1. wurtzite AlN with 12.5% Ca and 12.5% Sn on the cation sublattice, zero external stress, random alloy modelled by one Al₃₆Ca₆Sn₆N₄₈ SQS, no domain walls: r²SCAN+rVV10 (remark: not checked against measurements) piezoelectric constant e33 1.52 C/m², piezoelectric constant e31 -0.62 C/m², piezoelectric constant e15 -0.36 C/m², piezoelectric constant e31,f of a clamped film -1.18 C/m²
2. bare (110) face of RuAl, C atom (bonded to 3 H and In, and to Ru of the surface; one of 2 alike) of intact adsorbed InMe3, coverage 1.00 × 10¹⁴ cm⁻²: r²SCAN on r²SCAN+rVV10 geometries (remark: at best metastable, as a reacted form is lower) Bader charge of C (ground state) -0.44 e, Bader charge of C (with the core hole, counting its charge) -1.21 e, adsorbate's gain of Bader electrons with the core hole (which overstates the charge transfer) 0.58
3. the aqueous cleavage of the Si-N bond of Si(NH2)F2-N(SiH3)2 (a cluster model of silicon nitride) by water (helped by H3PO4), 3 further explicit waters, etchant at 1 mol/L, associative path: PBE0-D3(BJ)/SMD//B3LYP-D4 (remark: this method missed its lab check; the change with temperature is unreliable; probably overstates the barrier, as another protonated group would leave first; ωB97M-V's Si-N barriers are far below those from measured etch rates) log10 of the Eyring rate per bond in s⁻¹ (80 °C, 1 mol/L of etchant) 5.0, log10 of the Eyring rate per bond in s⁻¹ (160 °C, 1 mol/L of etchant) 5.6
4. an O vacancy near the interface of Al2O3 on As-terminated In0.5Ga0.5As(001), 1.0 Å into the amorphous Al2O3 from interface 1, the upper As-terminated (001) face of In0.5Ga0.5As against Al2O3, total charge +2, reaction: among the atoms of H in the O vacancy + H on a nearby anion, a step that breaks As-In, As-H, Al-H and Al-H and forms As-As, Al-O, O-Al, Al-O and H-H: r²SCAN (remark: one path at one site in one model; a more direct path may be much lower; may include a change elsewhere in the stack; only H's modes are counted; not checked against measurements) zero-point correction to the forward barrier (with hydrogen) -0.023 eV, zero-point correction to the forward barrier (with deuterium) -0.016 eV, zero-point correction to the reverse barrier (with hydrogen) -0.019 eV, zero-point correction to the reverse barrier (with deuterium) -0.013 eV, zero-point correction to the reaction energy (with hydrogen) -0.005 eV, zero-point correction to the reaction energy (with deuterium) -0.003 eV